| Formula | Case | Theory | Remark | log10 of the forward rate per vacant site (s⁻¹) from the gas at a reactant partial pressure of 1 Torr and 25 °C | log10 of the forward rate per vacant site (s⁻¹) from the gas at a reactant partial pressure of 1 Torr and 250 °C | log10 of the forward rate per vacant site (s⁻¹) from the gas at a reactant partial pressure of 1 Torr and 600 °C |
|---|---|---|---|---|---|---|
| Ge(100)-(2×1), with one F on each dimer atom | etch step (*Ge)2GeF2 + HF(g) → (*Ge)GeF3 + *GeH (HF breaking the Ge-Ge back bond; once the site has reacted with 1 F2), 1.28 nm² cell | transition-state theory on RPBE//r2SCAN+rVV10 | r2SCAN+rVV10 missed its lab check on barriers | -18.4 | -9.0 | -3.9 |